SevenNet-l3i5 (machine-learned potential) predicts that rhombohedral V-Pt-Al compound VPt2Al4 in R-3m, #166 (ε_[1-100] = +2%, uniaxial) (remark: not the ground state) has a strain energy of 2.184 meV atom⁻¹ and a stress along the uniaxial loading direction (positive for tension) of 2.218 GPa.

PBEsol gives SrPbMo2O8 in I-4 (on the lattice of CaPbMo2O8) an average electron effective mass of 1.68 mₑ.

r2SCAN gives FeSnAl in I4mm (remark: without LO-TO splitting) a highest-frequency Γ mode without LO–TO splitting of 365 cm⁻¹.

PBEsol predicts that monoclinic Bi2Se3O10 in C2/c, #15 has an average electron effective mass of 1.31 mₑ.

PBEsol predicts that tetragonal Ba2HfO4 (barium hafnium oxide) in I4/mmm, #139 has a bulk modulus B of 121 GPa.

MS0 gives rhombohedral AlSBr in R3m, #160 (remark: doubtful: it includes the strain energy of another functional's geometry) an E_form of -1.24 eV/atom.

r2SCAN gives orthorhombic Li-Mg-Cu-Al compound LiMgCu12Al2 in Imm2, #44 (-0.8% (010) biaxial strain) a density of states within about 0.4 eV of the Fermi energy of 0.250 states/eV per atom, a strain energy of 1.490 meV atom⁻¹ and an average in-plane stress (σxx + σyy)/2 (tensile > 0) of -2.402 GPa.

BEEF-vdW gives tetragonal Ta-Cr compound Ta8Cr in I4/mmm, #139 a density of states within about 0.2 eV of the Fermi energy of 1.236 states/eV per atom.

r²SCAN+rVV10 predicts that triclinic C10H5ClSe3 in P-1, #2 has a calculated electronic band gap of 0.79 eV.

TASK predicts that monoclinic C8H32B6CrO2 in P21/c, #14 (remark: not the ground state; doubtful: the run may have ended in a false, metastable or unconverged electronic or spin state) has a maximum spin magnetic moment on a single atom of 2.128 μ_B.

HSE06 predicts that Ag3NbO4 in I-42m has a calculated lowest direct bandgap of 2.085 eV.

HSE06 gives monoclinic Sr2Ge3S8 in C2/m, #12 (remark: doubtful) an orientationally averaged effective hole mass (harmonic average) of 1.032 mₑ.

PBEsol predicts that orthorhombic Ag-Cd compound Ag7Cd in Fmmm, #69 has a calculated electronic band gap of 0.00 eV.

HSE06 predicts that rhombohedral YAlB2O6 in R-3, #148 has a calculated density of 3.992 g/cm³, a mean nearest-neighbor separation of 1.520 Å, a lattice parameter along the a axis of 4.694 Å, a lattice parameter c of 15.27 Å and a ⟨dNN⟩ (Al site, 6-fold coordination) of 1.914 Å.

r²SCAN+SOC predicts that cubic Cr-Rh compound CrRh in Pm-3m, #221 has a net magnetization of 1.60 Bohr magnetons per atom.

PBEsol predicts that tetragonal Mn-Ir compound Mn3Ir in I4/mmm, #139 (remark: doubtful) has a density of states within about 0.2 eV of the Fermi energy of 1.408 states/eV per atom and a maximum spin magnetic moment on a single atom of 0.512 μ_B. Experimentally, Mn3Ir (L12 (AuCu3 type), Pm-3m) has an ordered moment of 2.6 μB (for Mn).